Calculated properties

1. individual tungsten atom adsorbed on the (110) surface of molybdenum under an equibiaxial compressive strain of 1.5%: DFT-PBEsol (remark: the same calculation in r2SCAN+rVV10 missed its lab check on metal adatoms) atomic adsorption energy with respect to the isolated atom (negative means binding) -7.261 eV
2. a single Ta adatom on W(110): RPBE (remark: the same calculation in r2SCAN+rVV10 missed its lab check on metal adatoms) atomic adsorption energy with respect to the isolated atom (negative means binding) -6.774 eV
3. isolated Cu adatom on Ru(0001) with 25% Ga in the top layer: r²SCAN+rVV10 (remark: this method missed its lab check on metal adatoms; the slab's magnetism may be an artefact; the added element's arrangement is assumed) atomic adsorption energy with respect to the isolated atom (negative means binding) -3.434 eV
4. isolated N adatom on Cu(110): r²SCAN+rVV10 (remark: not checked against measurements) atomic adsorption energy with respect to the isolated atom (negative means binding) -4.092 eV
5. Cu adatom on pseudomorphic 2 ML Pt/Ir(111): RPBE (remark: the same calculation in r2SCAN+rVV10 missed its lab check on metal adatoms; the added element's arrangement is assumed) atomic adsorption energy with respect to the isolated atom (negative means binding) -2.647 eV
6. single Cu atom adsorbed on TiN(111) with a complete O overlayer at the bulk-continuation N sites: r²SCAN+rVV10 (remark: this method missed its lab check on metal adatoms; an idealized termination) atomic adsorption energy with respect to the isolated atom (negative means binding) -1.998 eV
7. isolated Mo adatom on Ta(110) with 25% Cu in the top layer: RPBE (remark: the same calculation in r2SCAN+rVV10 missed its lab check on metal adatoms; the added element's arrangement is assumed) atomic adsorption energy with respect to the isolated atom (negative means binding) -4.465 eV